First-principles data

1. FrSeO2F (010) surface [P21/m], 9.9-Å-thick slab: r2SCAN+D3(BJ)-ATM valence band maximum below the vacuum level 6.78 eV
2. MgMoF6 [C2/m], sheet, 1 layer: rVV10 valence band maximum below the vacuum level 6.42 eV
3. Ge6SnSe8 [R-3], 2D sheet, 2-layer: r2SCAN+rVV10 valence band maximum below the vacuum level 5.57 eV
4. MgHg2ZnS4 (11-20) surface [R3m], 8.0-Å-thick slab: PBEsol valence band maximum below the vacuum level 5.96 eV
5. Cs2CaCl2I2 (100) surface [I4/mmm], 8.1-Å-thick slab: r2SCAN+D4 valence band maximum below the vacuum level 5.40 eV
6. CdAs2 [P21/c], (010) surface, 8.0 Å film: PBEsol valence band maximum below the vacuum level 4.55 eV
7. Ga2AlAsSe3 [Cm], (010) surface, 5.8 Å film: WC (remark: doubtful: the cell's symmetry or starting geometry may have kept it from a lower structure) valence band maximum below the vacuum level 4.97 eV
8. AgInSeTe (11-20) surface [R3m], 4.4-Å-thick slab: BEEF-vdW valence band maximum below the vacuum level 5.88 eV
9. W2Se3Te [P2/m], 2D sheet, 2-layer: rVV10 valence band maximum below the vacuum level 4.64 eV
10. Li3ClI2 [Imm2], (100) surface, 8.6 Å film: PBEsol valence band maximum below the vacuum level 6.57 eV
11. InClBr2 [C2], 2D sheet, 1-layer: LDA valence band maximum below the vacuum level 7.66 eV
12. SrMgIrO6 (11-20) surface [P312], 10.4-Å-thick slab: PBEsol valence band maximum below the vacuum level 5.07 eV